Simulation summary

| Formula | System | Method | Remark | E_mix (reference: PtS2 and PtSe2 sheets of the same type) [meV per atom] |
|---|---|---|---|---|
| Pt2Se3S | two-dimensional crystal | PW91 | doubtful: it includes the strain energy of another functional's geometry | 6.694 |